First-principles data

| Crystal | System | Functional | Wiberg bond order from Ag to the ligand's amine N | Wiberg bond order from Ag to hydroxide |
|---|---|---|---|---|
| [Ag(C2H7NO)(OH)]⁰(aq) | linear, singlet, ligand bound by 1 amine N, protonated at alcohol O; ligand, in any protonation state: ethanolamine | ωB97M-V/SMD//B3LYP-D4 with no outer waters | 0.28 | 0.32 |